The (110) facet of Y4RuCu3 in P4/mmm, no. 123 (12.0 Å film) was studied in r2SCAN+SOC, where its density of electronic states g(E) within roughly 0.2 eV on either side of the Fermi level equals 0.823 states/eV per atom.

The (11-20) facet of LaPdGaAl in R3m, no. 160 (6.4 Å film) was studied in MGGAC, where its density of electronic states g(E) within roughly 0.2 eV on either side of the Fermi level equals 0.799 states/eV per atom.

Within PBEsol, the (11-20) facet of YPd2Sb in P63/mmc, no. 194 (11.3 Å film) is found to have a density of electronic states g(E) within roughly 0.2 eV on either side of the Fermi level of 0.595 states/eV per atom.

The (010) facet of Ti3Ru in Immm, no. 71 (13.3 Å film) was studied in r²SCAN, where its density of electronic states g(E) within roughly 0.2 eV on either side of the Fermi level equals 1.129 states/eV per atom.